{"formula": "tetragonal La2PtZn3Ga4", "sg": "P-4m2", "case": "neutral missing platinum atom, 40-atom supercell, elemental reference states", "xc": "optPBE-vdW", "remark": "doubtful: it includes the strain energy of another functional's geometry", "formation energy [eV]": 2.08}
{"formula": "orthorhombic Pb6SnS7", "sg": "Immm", "case": "neutral tin-on-lead antisite defect (site 3 of 3), 28-atom supercell, elemental reference states", "xc": "DFT-LDA", "formation energy [eV]": 0.29}
{"formula": "tetragonal Mg2YSnN", "sg": "P4/mmm", "case": "neutral tin-on-yttrium antisite defect, 30-atom supercell, elemental reference states", "xc": "PET-OMat-S (machine-learned potential)", "formation energy [eV]": 3.48}
{"formula": "trigonal InAl5N3P3", "sg": "P3m1", "case": "neutral missing phosphorus atom (next to 1 Al and 3 In), 48-atom supercell, elemental reference states", "xc": "r²SCAN-L", "remark": "doubtful: it includes the strain energy of another functional's geometry", "formation energy [eV]": -0.64}
{"formula": "tetragonal Ca2ZrPd9", "sg": "P4/mmm", "case": "neutral missing palladium atom (site 2 of 4), 24-atom supercell, elemental reference states", "xc": "PET-OMAD-S (machine-learned potential)", "formation energy [eV]": 0.87}
{"formula": "rhombohedral Sc4Rh2PdZn", "sg": "R-3m", "case": "neutral palladium-on-rhodium antisite defect, 32-atom supercell, elemental reference states", "xc": "HSE06 hybrid DFT", "remark": "doubtful: it includes the strain energy of another functional's geometry", "formation energy [eV]": 0.26}
{"formula": "orthorhombic TaW3S4Se4", "sg": "Pmm2", "case": "neutral selenium-on-sulfur antisite defect (next to 1 Ta and 2 W), 24-atom supercell, elemental reference states", "xc": "r²SCAN+D3(BJ)", "formation energy [eV]": 0.55}
{"formula": "tetragonal ordered Si1.5Ge0.5C", "sg": "P-4m2", "case": "neutral missing germanium atom, 48-atom supercell, elemental reference states", "xc": "PET-MAD-S 1.6 (machine-learned potential)", "formation energy [eV]": -1.31}
{"formula": "monoclinic YScGa2N4", "sg": "P2/m", "case": "neutral missing scandium atom, 32-atom supercell, elemental reference states", "xc": "HSE06 hybrid DFT", "remark": "doubtful: it includes the strain energy of another functional's geometry", "formation energy [eV]": 10.40}
{"formula": "Mg3Gd", "sg": "Fm-3m", "case": "neutral Gd vacancy, 32-atom cell, Mg-rich", "xc": "GGA-PBEsol", "remark": "not the ground state", "formation energy [eV]": 0.32}
{"formula": "hexagonal Mg15Sb", "sg": "P-6m2", "case": "neutral missing magnesium atom (site 2 of 5), in the antimony-rich limit, using a cell of 48 atoms", "xc": "HSE06 hybrid DFT", "remark": "doubtful: it includes the strain energy of another functional's geometry", "formation energy [eV]": 0.89}
{"formula": "tetragonal Cu8P", "sg": "I4/mmm", "case": "neutral phosphorus-on-copper antisite defect (next to 10 Cu and 2 P), in the phosphorus-rich limit, using a cell of 27 atoms", "xc": "r2SCAN meta-GGA", "formation energy [eV]": 0.34}
{"formula": "hexagonal Y10In3Te3", "sg": "P-62m", "case": "neutral tellurium-on-yttrium antisite defect (next to 3 In, 2 Te and 10 Y), 32-atom supercell, elemental reference states", "xc": "r2SCAN meta-GGA", "formation energy [eV]": 0.85}
{"formula": "rhombohedral Ga3Al5P7As", "sg": "R3m", "case": "neutral gallium interstitial, 48-atom supercell, elemental reference states", "xc": "r²SCAN+D4", "remark": "doubtful: it includes the strain energy of another functional's geometry", "formation energy [eV]": 3.69}
{"formula": "monoclinic MgCd2SeTe2", "sg": "C2", "case": "neutral cadmium interstitial, 24-atom supercell, elemental reference states", "xc": "PET-OMAD-S (machine-learned potential)", "formation energy [eV]": 1.03}
{"formula": "tetragonal Sr2AuZn4Al3", "sg": "P-4m2", "case": "neutral missing strontium atom, 40-atom supercell, elemental reference states", "xc": "SG4", "formation energy [eV]": 3.30}
{"formula": "cubic U3Au3Sn4", "sg": "I-43d", "case": "neutral gold-on-tin antisite defect, 40-atom supercell, elemental reference states", "xc": "DFT-LDA", "remark": "not the ground state", "formation energy [eV]": 0.86}
{"formula": "Au14ZnIn", "sg": "P4/mmm", "case": "neutral In interstitial, 32-atom cell, from the pure elements", "xc": "SevenNet-0 (machine-learned potential)", "remark": "doubtful: the cell, or its vacuum, may be too small for this result", "formation energy [eV]": 1.24}
{"formula": "orthorhombic MgIrP", "sg": "Pnma", "case": "neutral hydrogen interstitial, 24-atom supercell, elemental reference states", "xc": "PET-OMat-S (machine-learned potential)", "formation energy [eV]": 0.67}
{"formula": "triclinic HMnCl3", "sg": "P-1", "case": "neutral missing manganese atom, 30-atom supercell, elemental reference states", "xc": "r²SCAN+rVV10", "remark": "not the ground state", "formation energy [eV]": 4.13}
{"formula": "tetragonal Sc2CrPt9", "sg": "P4/mmm", "case": "neutral platinum-on-scandium antisite defect, 24-atom supercell, elemental reference states", "xc": "MACE-MPA-0 (machine-learned potential)", "formation energy [eV]": 4.22}
{"formula": "trigonal Ga2Al6N7P", "sg": "P3m1", "case": "neutral missing aluminum atom (site 5 of 6), 48-atom supercell, elemental reference states", "xc": "GGA-PBEsol", "formation energy [eV]": 0.96}
{"formula": "monoclinic Ti4Nb3", "sg": "P21/m", "case": "neutral missing titanium atom (site 2 of 4), in the niobium-rich limit, using a cell of 28 atoms", "xc": "HSE06 hybrid DFT", "remark": "doubtful: it includes the strain energy of another functional's geometry", "formation energy [eV]": 1.43}
{"formula": "WMoGeSi3", "sg": "P4/mmm", "case": "neutral Ge-on-Mo antisite, 48-atom cell, from the pure elements", "xc": "r²SCAN+D3(BJ)", "formation energy [eV]": 6.00}
{"formula": "Zr3Au2In", "sg": "P4/mmm", "case": "neutral In vacancy, 24-atom cell, from the pure elements", "xc": "WC", "remark": "doubtful: it includes the strain energy of another functional's geometry", "formation energy [eV]": 3.09}
{"formula": "monoclinic Ag5F3Br2", "sg": "C2/m", "case": "neutral missing silver atom (10-fold site), 30-atom supercell, elemental reference states", "xc": "MACE-MPA-0+D3(BJ) (machine-learned potential)", "formation energy [eV]": 0.06}
{"formula": "hexagonal CaAu6Zn6", "sg": "P6/mmm", "case": "neutral hydrogen interstitial, 39-atom supercell, elemental reference states", "xc": "r2SCAN meta-GGA", "formation energy [eV]": 0.64}
{"formula": "monoclinic In5GaAs5Sb", "sg": "Cm", "case": "neutral arsenic interstitial, 36-atom supercell, elemental reference states", "xc": "r²SCAN+rVV10", "remark": "doubtful: it includes the strain energy of another functional's geometry", "formation energy [eV]": 2.26}
{"formula": "orthorhombic RuSbP", "sg": "Pmn21", "case": "neutral missing antimony atom, 24-atom supercell, elemental reference states", "xc": "r2SCAN meta-GGA", "formation energy [eV]": 2.10}
{"formula": "hexagonal Y2LuScO6", "sg": "P-6m2", "case": "neutral missing oxygen atom (next to 3 Sc), 30-atom supercell, elemental reference states", "xc": "MACE-MPA-0+D3(BJ) (machine-learned potential)", "formation energy [eV]": 6.22}
{"formula": "monoclinic In3Ga2AlN6", "sg": "P2", "case": "neutral missing nitrogen atom (next to 2 Ga and 2 In), 24-atom supercell, elemental reference states", "xc": "GGA-PBEsol", "remark": "doubtful: it relaxed to a cell whose proportions differ from the given one's by over 8%", "formation energy [eV]": 2.34}
{"formula": "tetragonal WCo2Pt", "sg": "I-4m2", "case": "neutral missing cobalt atom (site 2 of 2), 36-atom supercell, elemental reference states", "xc": "BEEF-vdW", "remark": "doubtful: it includes the strain energy of another functional's geometry", "formation energy [eV]": 1.87}